Simulation summary

Compound  Case  Method  Remark  Rh 3d5/2 BE (vs. E_F, one-point calibration to experiment) [eV]  Rh 3d5/2 binding energy shift relative to the substrate peak [eV]
adsorbate-free Rh (111) facet  surface Rh atom (bonded to H and 9 Rh; 0.1 Å above the adsorbate-free surface's top heavy atom) beside intact adsorbed SiMe4, surface coverage 1.01 nm⁻²  RPBE ΔSCF on r2SCAN+rVV10 geometries  its lab check passed, but had no case like this  306.83  -0.39